Within revTPSS, a nanosheet of SnGe₃Se₄ (remark: doubtful: it includes the strain energy of another functional's geometry) is found to have a mixing energy relative to isostructural GeSe and SnSe sheets of 9.660 meV per atom.